Compound; Functional; Energy relative to the P63/mmc phase [meV per atom]
rock-salt BN; rev-vdW-DF2; 1742